Calculated properties

initially bare Al(111), then modified (added Cl: 7.3 per nm²), recoil ejection of AlCl from the surface, kick along the outward normal to the group fragment of 1 Al and 1 Cl as a whole with ligands that it shared with its neighbours, which has 8 Al-Al and 1 Cl-Al bonds to the surface and whose Al lies 5.72 Å below the highest atom, 0.83 nm² cell at 0 K, one trajectory after a recoil of 3.503 eV by r2SCAN molecular dynamics → rise of the fragment of 1 Al and 1 Cl (at 16.35 fs) 0.52 Å, rise of the fragment of 1 Al and 1 Cl (at 33.79 fs) 1.03 Å, rise of the fragment of 1 Al and 1 Cl (at 52.54 fs) 1.52 Å, rise of the fragment of 1 Al and 1 Cl (at 76.33 fs) 2.06 Å, rise of the fragment of 1 Al and 1 Cl (at 100.95 fs) 2.54 Å, rise of the fragment of 1 Al and 1 Cl (at 132.11 fs) 3.03 Å